Calculated properties

a free-standing (001) film of 6 cation layers cut from antipolar orthorhombic (Pbca) HfO2, indexed on a 10.0 × 5.2 × 5.0 Å cell, at -1.5% biaxial strain, bare / r²SCAN on r²SCAN+rVV10 geometries (remark: not checked against measurements; it may have no barrier to the lower form; only metastable) / specific surface energy (mean of both faces, relative to the equally strained crystal) 2.0 J m-2 / energy relative to the unstrained bulk monoclinic (P21/c) phase 592.7 meV per cation / absolute electrostatic potential energy difference between the vacuum regions on either side of the slab 0.00 eV
T-phase (P42/nmc) Hf0.5Zr0.5O2 (112) film with 8 layers of metal ions and vacuum on both sides, Miller indices referred to a 3.6 × 3.6 × 5.2 Å cell, alternating Hf and Zr planes, 1 NH3 adsorbed per 37 Å² cell on each surface / LDA on r²SCAN+rVV10 geometries (remark: not checked against measurements; it may have no barrier to the lower form; only metastable) / specific surface energy (mean of both faces, relative to the crystal and free NH3 at 0 K) 1.1 J m-2 / energy with respect to the bulk monoclinic (P21/c) phase and isolated NH3 at 0 K 390.4 meV per cation
unsupported orthorhombic SnO2(110) film (α-PbO2 type, Pbcn, 2 cation layers), indexing cell: 4.7 × 5.7 × 5.2 Å, adsorbates: none / HSE06 on r²SCAN+rVV10 geometries (remark: not checked against measurements) / specific surface energy (mean of both faces) 1.3 J m-2 / energy relative to bulk rutile (P42/mnm) 849.5 meV per cation / parent-crystal energy referenced to the bulk P42/mnm rutile phase 59.1 meV per cation / absolute electrostatic potential energy difference between the vacuum regions on either side of the slab 0.00 eV